orthorhombic Al<sub>2</sub>GaPAs<sub>2</sub> (Immm), (001) surface plane, 5.7 Å film by GGA-PBEsol → electron work function 4.77 eV
rhombohedral Au<sub>3</sub>BaSi (R3m), (11-20) surface plane, 10.1 Å film by DFT-LDA (remark: doubtful: the cells may differ in a second way, such as a distortion that only some of them made, so their differences needn't come from the stated change) → electron work function 3.61 eV
tetragonal CoIrCaSi<sub>2</sub> (I-4m2), (100) surface plane, 4.0 Å film by PBEsol+SOC → electron work function 4.24 eV
tetragonal La<sub>4</sub>CaTe<sub>5</sub> (I4/mmm), (001) surface plane, 16.0 Å film by r²SCAN → electron work function 2.94 eV
rhombohedral FeCuSb (R3m), (11-20) surface plane, 8.1 Å film by r²SCAN → electron work function 4.49 eV
rhombohedral Hf<sub>5</sub>N<sub>4</sub> (R-3m), (10-11) surface plane, 8.2 Å film by GGA-PBEsol → electron work function 3.93 eV
ordered Zr<sub>0.25</sub>Ti<sub>0.75</sub>Se<sub>2</sub>, neutral vacant Se site (Vac<sub>Se</sub>) (next to 2 Ti and 1 Zr) in a sheet, 36-atom cell by GGA-PBEsol → electron work function 5.15 eV
SrIrSi (P4/nmm), (100) surface, 6.1 Å film by GGA-PBEsol → electron work function 3.10 eV
hexagonal PtAs (P6<sub>3</sub>/mmc), (10-10) surface plane, 10.1 Å film by r2SCAN+D3(BJ) → electron work function 4.94 eV
rhombohedral Mo<sub>3</sub>Ti<sub>2</sub> (R-3m), (11-20) surface plane, 11.0 Å film by GGA-PBEsol → electron work function 4.66 eV
MgSc2Zn (P4mm), (110) surface, 6.6 Å film by r²SCAN → electron work function 3.24 eV
CaYO4 (Cm), (010) surface, 3.7 Å film by r²SCAN → electron work function 5.03 eV
Ru5Rh (Cm), (010) surface, 8.1 Å film by SOGGA → electron work function 4.47 eV
orthorhombic NiZrB<sub>4</sub> (Cmmm), (110) surface plane, 11.2 Å film by GGA-PBEsol → electron work function 5.37 eV
monoclinic zirconium(IV) telluride (ZrTe<sub>2</sub>) (C2/m), (010) surface plane, 11.6 Å film by optB88-vdW → electron work function 4.80 eV
Au2Ag2SnBi (I4mm), (100) surface, 6.2 Å film by DFT-LDA → electron work function 4.57 eV
hexagonal Au<sub>2</sub>ScMg (P6<sub>3</sub>/mmc), (10-10) surface plane, 11.8 Å film by HSE → electron work function 3.88 eV
hexagonal C40 titanium disilicide, (11-20) surface plane, 8.6 Å film by HISS → electron work function 4.07 eV; vs lab value: TiSi2 (Fddd): work function = 4 eV (approximate mid-value of reported values)
orthorhombic NbTi<sub>3</sub> (Amm2), (010) surface plane, 7.9 Å film by GGA-PBEsol → electron work function 3.42 eV
monoclinic Zn<sub>6</sub>AuPt<sub>2</sub> (C2/m), (010) surface plane, 7.6 Å film by SG4 → electron work function 4.40 eV
cubic CoIrGe<sub>2</sub> (Fm-3m), (110) surface plane, 6.3 Å film by r²SCAN → electron work function 4.72 eV
tetragonal MnTi<sub>2</sub>Zr (P4/mmm), (110) surface plane, 4.2 Å film by GGA-PBEsol → electron work function 3.99 eV
rhombohedral BiAuPd<sub>4</sub>Mg<sub>2</sub> (R-3m), (11-20) surface plane, 11.3 Å film by r2SCAN+SOC → electron work function 4.29 eV
tetragonal Sn<sub>4</sub>Au<sub>5</sub> (I4/m), (001) surface plane, 8.1 Å film by OFR2 → electron work function 4.41 eV
rhombohedral Ga<sub>3</sub>Rh<sub>4</sub>Sc (R-3m), (10-10) surface plane, 6.2 Å film by r²SCAN → electron work function 4.19 eV
Ni3AuZn2 (P4/mmm), (110) surface, 5.9 Å film by r²SCAN → electron work function 4.91 eV
monoclinic SnZrS<sub>2</sub>Te<sub>2</sub> (Pm), free-standing 2D crystal, 3 layers by DFT-LDA (remark: doubtful) → electron work function 5.65 eV
TiTaMn, (110) film, about 11 Å thick, with V for the outermost Mn by GGA-PBEsol → electron work function 4.82 eV
tetragonal Al<sub>2</sub>Pt<sub>2</sub>Ba (P4/nmm), (100) surface plane, 6.6 Å film by PBEsol+SOC → electron work function 3.44 eV
cubic ZnCuNiRh (F-43m), (110) surface plane, 10.2 Å film by r²SCAN (remark: doubtful: the cells may be in different spin or electronic states, so their differences needn't come from the stated change) → electron work function 4.91 eV
LiZrSe2 (P-3m1), (11-20) surface, 11.0 Å film by DFT-LDA → electron work function 4.48 eV
tetragonal IrSc<sub>2</sub>O<sub>6</sub> (P4<sub>2</sub>/mnm), (001) surface plane, 18.7 Å film by HSEsol+SOC → electron work function 4.40 eV